| formula | system | method | total intrinsic atomic orbital (IAO) charge on the outer waters [e] |
|---|---|---|---|
| aqueous [Cu(C10H12N2O8)(OH)]³⁻ | octahedral, doublet, ligand bound by 2 amine N and 3 carboxyl O; ligand, in any protonation state: ethylenediaminetetraacetate | ωB97M-V/SMD//B3LYP-D4 with 12 explicit outer waters | -0.92 |
| aqueous [TeO(C2O4)(OH)4]²⁻ | octahedral, singlet, ligand bound by 1 carboxyl O; ligand, in any protonation state: oxalate | ωB97M-V/SMD//B3LYP-D4 with 12 explicit outer waters | -0.50 |
| Y(C2H4NO2)2(H2O)4⁺ (aq) | dodecahedral, singlet, ligand bound by 2 amine N and 2 carboxyl O; ligand, in any protonation state: glycinate | ωB97M-V/SMD//B3LYP-D4 with 12 explicit outer waters | 0.20 |
| aqueous [Fe(C6H4O2)3]³⁻ | octahedral, sextet, ligand bound by 6 phenolic O; ligand, in any protonation state: catecholate | ωB97M-V/SMD//B3LYP-D4 with 12 explicit outer waters | -0.75 |
| Ce(C2H6O7P2)(H2O)6⁺ (aq) | capped square antiprismatic, doublet, ligand bound by 1 alcohol OH and 2 phosphoryl O, protonated at coordinated alcohol O and phosphoryl O ×2; ligand, in any protonation state: 1-hydroxyethane-1,1-diphosphonate | ωB97M-V/SMD//B3LYP-D4 with 12 explicit outer waters | 0.27 |
| aqueous-phase [Ca(C5H7O2)(OH)(H2O)3] | octahedral, singlet, ligand bound by 2 carbonyl O; ligand, in any protonation state: acetylacetonate | ωB97M-V/SMD//B3LYP-D4 with 12 explicit outer waters | -0.14 |
| [Sn(C6H4O2)(OH)4]²⁻ anion in water | octahedral, singlet, ligand bound by 2 phenolic O; ligand, in any protonation state: catecholate | ωB97M-V/SMD//B3LYP-D4 with 12 explicit outer waters | -0.69 |
| Fe(C8H4O4)(H2O)4⁺ (aq) | octahedral, sextet, ligand bound by 2 carboxyl O; ligand, in any protonation state: phthalate | ωB97M-V/SMD//B3LYP-D4 with 12 explicit outer waters | 0.52 |
| WO2(C6H4NO2)(OH)2⁻ (aq) | octahedral, singlet, ligand bound by 1 carboxyl O and 1 ring N; ligand, in any protonation state: picolinate | ωB97M-V/SMD//B3LYP-D4 with 12 explicit outer waters | -0.23 |
| aqueous species Ti(C6H5O)(OH)(H2O)4²⁺ | octahedral, singlet, ligand bound by 1 phenolic O; ligand, in any protonation state: phenolate | ωB97M-V/SMD//B3LYP-D4 with 12 explicit outer waters | 0.77 |
| aqueous [GeCl(OH)2]⁻ | trigonal pyramidal, singlet | ωB97M-V/SMD//B3LYP-D4 with 12 explicit outer waters | -0.30 |
| As(C3H3O4)2(OH)4⁻ (aq) | octahedral, singlet, ligand bound by 2 carboxyl O, protonated at carboxyl O ×2; ligand, in any protonation state: malonate | ωB97M-V/SMD//B3LYP-D4 with 12 explicit outer waters | -0.23 |
| aqueous [Mn(C3H4N2)2(H2O)4]²⁺ | octahedral, sextet, ligand bound by 2 ring N, protonated at ring N ×2; ligand, in any protonation state: imidazole | ωB97M-V/SMD//B3LYP-D4 with 12 explicit outer waters | 0.39 |
| aqueous [Cd(CH2N5)(OH)(H2O)4] | octahedral, singlet, ligand bound by 1 ring N; ligand, in any protonation state: 5-aminotetrazolate | ωB97M-V/SMD//B3LYP-D4 with 12 explicit outer waters | -0.05 |
| aqueous-phase [TiCl3(H2O)3] | doublet state, octahedral geometry | ωB97M-V/SMD//B3LYP-D4 with 12 explicit outer waters | 0.27 |
| aqueous [Rh(CH3N5)(OH)(H2O)4]²⁺ | octahedral, singlet, ligand bound by 1 ring N, protonated at ring N; ligand, in any protonation state: 5-aminotetrazolate | ωB97M-V/SMD//B3LYP-D4 with 12 explicit outer waters | 0.65 |
| aqueous species Ti(C6H5O3)(OH)(H2O)3²⁺ | octahedral, singlet, ligand bound by 1 carbonyl O and 1 phenolic O; ligand, in any protonation state: maltolate | ωB97M-V/SMD//B3LYP-D4 with 12 explicit outer waters | 0.65 |
| [Cd(C6H5O7)(OH)(H2O)2]²⁻ anion in water | octahedral, singlet, ligand bound by 1 alcohol OH and 2 carboxyl O, protonated at coordinated alcohol O; ligand, in any protonation state: citrate | ωB97M-V/SMD//B3LYP-D4 with 12 explicit outer waters | -0.60 |
| aqueous-phase [Cu(C2H3O3)(H2O)] | T-shaped, singlet, ligand bound by 1 alcohol OH and 1 carboxyl O, protonated at coordinated alcohol O; ligand, in any protonation state: glycolate | ωB97M-V/SMD//B3LYP-D4 with 12 explicit outer waters | 0.04 |
| aqueous-phase [WO(C6H4O2)(OH)(H2O)2] | octahedral, doublet, ligand bound by 2 phenolic O; ligand, in any protonation state: catecholate | ωB97M-V/SMD//B3LYP-D4 with 12 explicit outer waters | 0.11 |
| [Ga(C3H2O4)3]3- in aqueous media | octahedral, singlet, ligand bound by 6 carboxyl O; ligand, in any protonation state: malonate | ωB97M-V/SMD//B3LYP-D4 with 12 explicit outer waters | -0.71 |